* β-Si3N4(10-10) with 4.5 NH2 and 4.5 NH per nm², etch step (*N)3SiF + HCl(g) → (*N)2SiClF + *NH (HCl breaking the Si-N back bond), 1.32 nm² cell: RPBE//r²SCAN+rVV10 (remark: not checked against measurements) reaction energy (from the separated reactants to the product) 0.94 eV, reaction energy (from the separated reactants to the product, at the best site found) 0.70 eV
* bare (110) facet of GaSb, etch step (*F)(*SbH)GaF2 → the surface without it + GaF3(g) (GaF3 leaving; once the site has reacted with 3 HF), cell area 1.58 nm²: r²SCAN+rVV10 (remark: not checked against measurements) reaction energy (to the separated products) 1.73 eV
* the reaction Ta(CH3O)5(NH3)* → Ta(CH3OH)(CH3O)4(NH2)* on N-terminated ε-TaN(10-11): r²SCAN+rVV10//rev-vdW-DF2 (remark: this method puts whole depositions too far uphill) reaction energy (each species adsorbed separately) 0.60 eV
* reaction Al(Me-amd)Cl* → AlCl* + Me-amd* on Al/Cu-terminated η2-CuAl(001) (axes b < c < a), Me-amd: N,N'-dimethylacetamidinate: rev-vdW-DF2 (remark: this method puts whole depositions too far uphill) reaction energy (each species adsorbed separately) 0.48 eV
* hydroxylated (0001) surface of hexagonal La$_2$O$_3$ with 10.0 OH groups per nm², reaction O-H* + O-TiCl3* → (O)2TiCl2* + HCl (later ligand exchange; following O-H* + TiCl4 → O-TiCl3* + HCl; the grafted Ti is bonded to one O and two OH of the surface), surface supercell of 1.20 nm²: RPBE//r²SCAN+rVV10 (remark: not checked against measurements) reaction energy (to the separated products) 0.64 eV
* amorphous InGaZnO4, reaction Ga-O + CH3OH → Ga-OCH3 + H-O of one molecule with one Ga-O bond, mean over 3 typical bonds: rev-vdW-DF2 on r²SCAN+rVV10 geometries (remark: the same calculation in r2SCAN+rVV10 missed its lab check on reaction energies; a learned potential made the glass; the search is unsure in glasses with a metal; many such bonds gave no path; at some sites the attacked bond doesn't fully break; at some sites it includes a lasting rearrangement of the glass) reaction energy (from the free gas and the empty glass, negative if favourable) 2.13 eV
* SiH$_2$Cl$_2$* → SiH$_2$Cl* + Cl* on the Si-terminated TaSi$_2$(10-12) surface with 3.9 N(CH$_3$)$_2$/nm² preadsorbed, A = 1.53 nm²: RPBE//rev-vdW-DF2 (remark: not checked against measurements; an adsorbed state may be short-lived; it may split as it lands; the layer rearranges into a higher form than its reference, and a lower one may exist) reaction energy (each species adsorbed separately) 0.64 eV
* c-C5H5(a) → c-[CCHCHCHCH](a) + H(a) on Rh(100): RPBE//rev-vdW-DF2 (remark: not checked against measurements) reaction energy (each species adsorbed separately) 0.87 eV
* the reaction H2* → 2 H* on Si-terminated PtSi(011) (axes b < a < c) precovered with 15.8 Si per nm², 1.58 nm² cell: r²SCAN+rVV10//rev-vdW-DF2 (remark: not checked against measurements; the surface itself rearranges; the layer rearranges into a lower form than its reference; an adsorbed state may be short-lived; the search may have missed a lower arrangement of the layer) reaction energy (each species adsorbed separately) -1.22 eV
* H$_2$O* + I* → HI* + OH* on Al/Cu-terminated θ-CuAl$_2$(101): r²SCAN+rVV10//rev-vdW-DF2 (remark: not checked against measurements) reaction energy (each species adsorbed separately) 0.93 eV
* bare zinc-blende ZnS(110), etch step *SH + *SH → *S + H2S(g) (H2S forming from SH and a neighbouring SH; once the site has reacted with 2 HBr), 1.22 nm² cell: rev-vdW-DF2//r²SCAN+rVV10 (remark: not checked against measurements; other bonds change too; the initial surface may have a lower form) reaction energy (to the separated products, at the best site found) 0.63 eV
* clean GaAs(111)A-(2×2) surface, reaction GaCl3(g) → GaCl2* + Cl* (dissociative adsorption; GaCl2 goes to the As atom and Cl to the Ga atom) at two bonded surface atoms (bare Ga and bare As), surface supercell of 1.66 nm²: RPBE//r²SCAN+rVV10 (remark: not checked against measurements; other bonds change too) reaction energy (from the separated reactants to the product) -1.19 eV
* dissociation of adsorbed HCOOH into adsorbed HCOO and H on F-precovered Ir(211) (12.8 F atoms per nm²), A = 1.09 nm²: RPBE//rev-vdW-DF2 (remark: not checked against measurements) reaction energy (each species adsorbed separately) 1.41 eV
* otherwise clean AlSb(110) surface, reaction CH3* + H* → CH4(g) (recombinative desorption) at two top atoms that face each other across a trough (Al-CH3 and Sb-H), surface supercell of 1.61 nm²: r²SCAN+rVV10 (remark: not checked against measurements) reaction energy (to the separated products) -0.50 eV, reaction energy (to the adsorbed products, before desorption) -0.69 eV, desorption energy of the gaseous product 0.18 eV
* fluorinated α-Al$_2$O$_3$(0001) with 15.3 F/nm², ligand transfer F* + AlCl(CH3)2 → CH3* + AlFCl(CH3), which hands CH3 to a top Al atom (originally bonded to 3 O and 3 F; already with 1 CH3 in place of as many F), cell area 1.37 nm²: RPBE//r²SCAN+rVV10 (remark: not checked against measurements; a surface atom is also pulled from its site; other bonds change too; the product has a lower form) reaction energy (from the separated reactants to the separated products) 0.82 eV, desorption energy of the gaseous product 0.41 eV
* Al(CH$_3$CH(CH$_2$)CH$_3$)F$_2$* ⟶ AlF$_2$* + CH$_3$CH(CH$_2$)CH$_3$* over the Al termination of D023-type ZrAl$_3$(110): rev-vdW-DF2 (remark: this method puts whole depositions too far uphill) reaction energy (each species adsorbed separately) 0.47 eV